DFT results

According to r2SCAN+rVV10//rev-vdW-DF2, the reaction SiF3N(CH3)2* → N(CH3)2* + SiF3* on Si-terminated NbSi2(10-12) (remark: not checked against measurements) has a ΔrE for separately adsorbed species of -0.70 eV. At the r2SCAN+rVV10 on rescaled r2SCAN geometries level, a N interstitial in orthorhombic iridium silicide IrSi (Pnma, No. 62) (N absorbed from N2 gas into its preferred site, coordinated to 1 Si and 3 Ir) (remark: not checked against measurements) shows a dissolution energy neglecting zero-point vibrations of 1.67 eV and a heat of solution with the ZPE correction calculated in r2SCAN of 1.71 eV. According to rev-vdW-DF2, solid Cu2(C12H30N5Si2)2 (C12H30N5Si2 has SMILES CN(C)C(=N[Si](C)(C)C)N=C([N-][Si](C)(C)C)N(C)C) (crystal of discrete molecules packed in C2/c, 2 f.u. in the primitive cell) has a Cu-N bond length (avg.) of 1.872 Å, an intermolecular d_min(N···H) of 2.59 Å, a closest intermolecular H···H contact of 2.23 Å and an intermolecular d_min(C···H) of 2.91 Å. According to optB88-vdW//rev-vdW-DF2, Ru(cyclo[CH2CHCHCHCHCH])(PhEt) adsorbed on Ru(0001) (PhEt: ethylbenzene) (remark: the same calculation in rev-vdW-DF2 missed its lab check) has a formation energy w.r.t. Ru(s) + CH4(g) + H2(g) of 11.56 eV. At the r2SCAN on HSE06 geometries level, a Pt interstitial in α-quartz SiO2 (P3_221, No. 154) (charge -1, spin 1/2, about C1 symmetry, nucleus: O with 2 Si at 1.60 to 1.86 Å and 1 Pt at 2.35 Å, 2.35 Å from the atom with the most spin) (remark: this charge is never the stable one) shows a CQ(¹⁷O) of 3.94 MHz and a net spin within the atom's Voronoi cell of 0.194 electrons. At the DFT (r2SCAN) level, an O atom (bonded to 1 Ga and 2 Zn; 3.05 Å from the defect) at an O vacancy (charge 0; the missing O was bonded to 1 In, 1 Ga and 1 Zn; nearest metals Ga at 1.4 Å, In at 1.8 Å, Zn at 2.4 Å, Zn at 3.2 Å and Zn at 3.3 Å) in amorphous oxide with a metal composition of In:Ga:Zn = 1:1:2 (remark: not checked against measurements; a learned potential made the glass; with the core hole its sign may differ) shows a ΔEB(O 1s, initial state) with respect to the pristine-film O average of -0.20 eV and an initial-state O 1s core-level binding energy shift relative to the same atom in the defect-free structure of 0.08 eV. At the ωB97M-V/SMD//B3LYP-D4 with 12 explicit outer waters level, aqueous [ReO3Cl(OH)(H2O)]⁻ (octahedral, singlet) (remark: a species may have a lower form) shows a total IAO charge on the outer water molecules of -0.16 e. According to r2SCAN+rVV10//rev-vdW-DF2, CH3CH(CH3)NCHCH(a) → CH3CH(CH3)N(a) + C2H2(a), NiSi(111), Ni/Si termination (remark: the same calculation in rev-vdW-DF2 missed its lab check; the surface itself rearranges) has a forward activation barrier from the adsorbed reactant of 1.41 eV. According to rev-vdW-DF2, NH3 adsorbate on a clean RuO2(110) substrate (non-dissociative adsorption, θ = 0.85 nm⁻²) (remark: the same calculation in r2SCAN+rVV10 missed its lab check) has an adsorption energy, negative when adsorption is favourable of -1.81 eV. At the CCSD(T)//PBE0-D3(BJ) level, the gas-phase reaction Ti(SiH3)(NMe2)3 → Ti(SiH3)(NMe2)2 + NMe2 (remark: not checked against measurements) shows a BDE_298 of 379.0 kJ/mol. According to r2SCAN on PBEsol geometries, randomly distributed Ru vacancies in cubic Ru-Al compound RuAl (Pm-3m, No. 221) (6% of Ru sites, equivalent to 2.8 per 100 total lattice sites) has a density of states at the Fermi level of 0.75 states/(eV atom). At the ωB97M-V/SMD//B3LYP-D4 level, aqueous-phase silicon–nitrogen bond scission by two HF in silicon nitride modeled as the SiF3-NHSiH3 cluster (with 3 extra water molecules treated explicitly, 1 mol L⁻¹ preassembled etchant, via an associative pathway) (remark: this method missed its lab check) shows a Gibbs free energy of association of the separated reactants into the reactant complex at 25 °C of 28.2 kJ/mol, a free energy of TS1 (Si–F formation with H transfer) relative to the isolated reactants at 25 °C of 30.3 kJ/mol, a Gibbs free energy of the first intermediate (adduct) relative to the separated reactants at 25 °C of 7.8 kJ/mol, a G(INT2, adduct) − G(separated reactants) at 25 °C of -20.6 kJ/mol, a free energy of the third transition state (Si–F bond forming, hydrogen transfer) with respect to the isolated reactants at 25 °C of -11.6 kJ/mol and a ΔG(INT3, adduct) vs. separated reactants at 25 °C of -68.8 kJ/mol.